Calculated properties

According to r2SCAN, a Zn atom (bonded to 4 O; 3.14 Å from the defect) at interstitial H (charge -1; as H on metal; nearest metals Zn at 1.6 Å, Zn at 1.7 Å, Ga at 3.0 Å, In at 3.1 Å and Zn at 3.1 Å) in low-density amorphous structure of InGaZnO4 at 5.24 grams per cubic centimetre (remark: not checked against measurements; a learned potential made the glass; usually not the lowest form at this charge; includes a lasting rearrangement of the glass; without the cell's charged background, about 0.2 eV higher per unit of positive charge; with the core hole its sign may differ) has a ΔEB(Zn 1s, initial state) with respect to the pristine-film Zn average of -0.38 eV and an initial-state ΔBE(Zn 1s) vs. the same atom without the defect of -0.07 eV.